Calculated properties

* trigonal SrSbAsO6 (space group P312, #149), Cu_i×, 27-atom cell, from the pure elements: r2SCAN+rVV10 energy of formation 3.24 eV
* rhombohedral Cd4RbP2As (space group R-3m, #166), H_i×, 32-atom cell, from the pure elements: PET-OMat-S (machine-learned potential) energy of formation 0.56 eV
* A-site-ordered spinel Cr4GaCuS8, Cu_i×, 28-atom cell, from the pure elements: PET-OMat-S (machine-learned potential) (remark: not the ground state) energy of formation 1.22 eV
* triclinic Sn2Ni3CuAu (space group P1, #1), V_Cu×, 35-atom cell, from the pure elements: r2SCAN+SOC (remark: doubtful: it includes the strain energy of another functional's geometry) energy of formation 0.81 eV
* trigonal VSr3Si2O8 (space group P-3m1, #164), Vac_Sr× (6-fold site), 42-atom cell, from the pure elements: DFT (PBEsol) energy of formation 3.19 eV
* Na2Li2IrO4 (space group C2/m), neutral O vacancy (3-fold site), 27-atom cell, from the pure elements: DFT-LDA (remark: doubtful: it includes the strain energy of another functional's geometry) energy of formation 4.40 eV
* tetragonal Al5Pt4Rh (space group P4/m, #83), V_Al× (8-fold site), 30-atom cell, from the pure elements: r2SCAN meta-GGA energy of formation 1.37 eV
* monoclinic ZrO2 (space group C2/m, #12), V_Zr× (site 1 of 2), 36-atom cell, O-rich: MACE-MPA-0 (machine-learned potential) energy of formation 4.17 eV
* rhombohedral ScLu2YO6 (space group R3, #146), V_Lu× (site 2 of 2), 30-atom cell, from the pure elements: r2SCAN meta-GGA energy of formation 14.17 eV
* orthorhombic CdCa2As2 (space group Cmc2_1, #36), V_As× (8-fold site), 30-atom cell, from the pure elements: rev-vdW-DF2 (remark: doubtful: it includes the strain energy of another functional's geometry) energy of formation 2.85 eV
* tetragonal Sn2Rh2Sr (space group P4/nmm, #129), Rh_Sn× (4-fold site), 30-atom cell, from the pure elements: AM05 (remark: doubtful: it includes the strain energy of another functional's geometry) energy of formation 1.65 eV
* tetragonal PtCo3 (space group I4/mmm, #139), V_Pt×, 32-atom cell, Co-rich: r2SCAN+rVV10 (remark: doubtful: it includes the strain energy of another functional's geometry) energy of formation 2.05 eV
* triclinic RhCa3Sr (space group P-1, #2), V_Ca× (10-fold site), 30-atom cell, from the pure elements: r2SCAN meta-GGA energy of formation 1.63 eV
* rhombohedral PtCa2Si (space group R3m, #160), V_Ca× (site 1 of 2), 28-atom cell, from the pure elements: DFT (PBEsol) energy of formation 2.41 eV
* monoclinic Al2GaIn3P6 (space group Pm, #6), V_P× (site 2 of 6), 24-atom cell, from the pure elements: HSE06 hybrid DFT (remark: doubtful: it includes the strain energy of another functional's geometry) energy of formation 3.16 eV
* In7As5Sb2 (space group Immm), neutral Sb vacancy, 28-atom cell, from the pure elements: MACE-MPA-0 (machine-learned potential) energy of formation 0.13 eV
* KGa (space group Pnma), neutral Ga vacancy, 32-atom cell, Ga-rich: PET-OMat-S (machine-learned potential) energy of formation 0.50 eV
* tetragonal Al8Fe4Sc (space group I4/mmm, #139), V_Al× (14-fold site), 26-atom cell, from the pure elements: MACE-MPA-0 (machine-learned potential) energy of formation 2.05 eV
* tetragonal Cu2AgY5 (space group I4/mcm, #140), Cu_i×, 32-atom cell, from the pure elements: r2SCAN+D3(BJ) energy of formation 0.44 eV
* orthorhombic Li2Cs3Br5 (space group Imm2, #44), V_Br× (3-fold site), 30-atom cell, from the pure elements: r2SCAN meta-GGA energy of formation 4.51 eV
* monoclinic Zn3Cd2MgSe6 (space group Cm, #8), V_Zn× (site 3 of 3), 36-atom cell, from the pure elements: r2SCAN+rVV10 (remark: doubtful: it includes the strain energy of another functional's geometry) energy of formation 3.90 eV
* monoclinic Ga2In3P4As (space group Cm, #8), Cu_i×, 30-atom cell, from the pure elements: HSE06 hybrid DFT (remark: doubtful: it includes the strain energy of another functional's geometry) energy of formation 2.05 eV
* Nb3WS8 (space group Cm), neutral B interstitial, 36-atom cell, from the pure elements: vdW-DF (remark: doubtful: it includes the strain energy of another functional's geometry) energy of formation 0.49 eV
* triclinic V3Nb2TiN6 (space group P1, #1), neutral vanadium on the niobium site (site 1 of 2), 36-atom cell, from the pure elements: r2SCAN meta-GGA (remark: doubtful: it includes the strain energy of another functional's geometry) energy of formation -0.11 eV